compound & symmetry & case & functional & remark & result \\
\hline
bixbyite In₂O₃ & Ia3̄ & Zn_In-W_In complex, net charge +2, at the In lattice position having 6 O atoms 2.13 to 2.23 Å away & DFT (r2SCAN) & - & Bader charge of one In atom 4.3 Å from the defect center 1.94 e; Bader charge of one In atom 4.9 Å from the defect center 1.94 e \\
wurtzite GaN & P63mc & F on N's site next to In on Ga's site, charge 0, atom: In with 3 N at 2.17 to 2.19 Å, 1 F at 2.74 Å and 1 Ga at 2.80 Å, part of the defect & DFT (r2SCAN) & - & net Bader charge on In in the ground state 0.94 e \\
TaN & P6̄2m & In interstitial migration & DFT (r2SCAN) & - & Bader charge on In at the saddle point 0.25 e; μ(In) at the transition state 0 μB; transition-state relaxation volume 25.4 Å^3; minimum In-N distance at the transition state 1.99 angstrom; minimum In-Ta distance at the transition state 2.31 angstrom \\
TiB₂ & P6/mmm & In_Ti & DFT (r2SCAN) & - & In Bader charge 1.25 e; local magnetic moment on In 0 μB; relaxation volume ΔV_rel 6.6 Å^3; minimum In-B distance 2.44 angstrom; minimum In-Ti distance 3.02 angstrom \\
CuAu-type InGaAs₂ & - & v_Ga-Si_In complex, (001) layers occupied alternately by In and Ga (in practice a mostly random solid solution), charge q = -2 & DFT (r2SCAN) & - & mean Bader charge on 2 In atoms at 5.4 Å from the defect centre 0.67 e; mean Bader charge on 2 Ga atoms at 5.4 Å from the defect centre 0.64 e; Bader charge of one In atom 6.1 Å from the defect center 0.68 e \\
TiSi & Pnma & In_Si & DFT (r2SCAN) & - & In Bader charge -0.82 e; local magnetic moment on In 0 μB; relaxation volume ΔV_rel 10.9 Å^3; minimum In-Si distance 2.54 angstrom; minimum In-Ti distance 2.63 angstrom \\
substitutional In on the Ni site in amorphous Ni₅₀Ta₅₀ & - & unweighted average over sites & DFT (r2SCAN) & a learned potential made the glass & q_Bader(In) -0.22 e; QTAIM atomic volume of In 17.0 Å^3; In magnetic moment 0 μB; nearest-neighbour distance from In 2.45 angstrom \\